{"compound": "indium phosphide (InP)", "space_group": "F-43m, cubic", "system": "arsenic replacing phosphorus at the intrinsic stacking fault on the (111) plane, q = 0", "method": "HSE06 on r2SCAN geometries (VASP)", "remark": "not checked against measurements", "E_seg at the site nearest the fault plane, negative for binding [eV]": 0.001, "ΔE_seg (most favorable site near the fault, negative = segregation favored) [eV]": 0.000}
{"compound": "Mo", "space_group": "Im-3m, cubic", "system": "Mg replacing Mo at the coherent twin interface with (112) twin plane", "method": "r²SCAN", "remark": "not checked against measurements", "E_seg at the site nearest the fault plane, negative for binding [eV]": 0.020, "ΔE_seg (most favorable site near the fault, negative = segregation favored) [eV]": -0.022}
{"compound": "Mo_Ni substitutional defect in the first atomic layer of the Ni-terminated δ-Ni2Si(100) surface", "system": "indices refer to a cell with b < a < c", "method": "RPBE on rescaled rev-vdW-DF2 geometries", "remark": "the same calculation in rev-vdW-DF2 missed its lab check on pure metals", "segregation energy E_seg with respect to the same type of site at a depth of 4.4 Å (negative if this site is favoured) [eV]": 0.72}
{"compound": "Ir", "space_group": "Fm-3m, cubic", "system": "tin on the iridium sublattice at the γ_us configuration for (111) slip by 1/6[11-2]", "method": "RPBE on r2SCAN geometries", "remark": "not checked against measurements", "E_seg at the site nearest the fault plane, negative for binding [eV]": -0.309}
{"compound": "Al", "space_group": "Fm-3m", "system": "Zn on Al's site at the top of the slip by 1/6[11-2] on (111)", "method": "PBEsol on r2SCAN geometries", "remark": "not checked against measurements", "E_seg at the site nearest the fault plane, negative for binding [eV]": -0.008}
{"compound": "W", "space_group": "Im-3m, cubic", "system": "Y replacing W at the coherent twin interface with (112) twin plane", "method": "RPBE on r2SCAN geometries", "remark": "not checked against measurements; the reference site may not be converged", "E_seg at the site nearest the fault plane, negative for binding [eV]": -0.224, "ΔE_seg (most favorable site near the fault, negative = segregation favored) [eV]": -0.258}
{"compound": "indium nitride (InN)", "space_group": "P6_3mc, hexagonal", "system": "thallium on an indium site at an I2-type (0001) stacking fault, q = 0", "method": "HSE06 on r2SCAN geometries", "remark": "not checked against measurements", "E_seg at the site nearest the fault plane, negative for binding [eV]": -0.041}
{"compound": "aluminum nitride (AlN)", "space_group": "P6_3mc, hexagonal", "system": "Li_i at the I2 fault lying in the (0001) plane, q = +1", "method": "r²SCAN", "remark": "not checked against measurements", "minimum segregation energy over sites in the planar fault, for the side of the polar fault on which the defect has the lower energy, negative if bound to the fault [eV]": -0.235}